Calculated properties

crystal & symmetry & system & functional & remark & highest zone-center phonon frequency [cm⁻¹] \\
\hline
vacancy-ordered double perovskite Rb2SnBr6 & Fm-3m & +1% biaxial strain in the (110) plane, other dimensions held & DFT (PBE) & without LO-TO splitting & 199 \\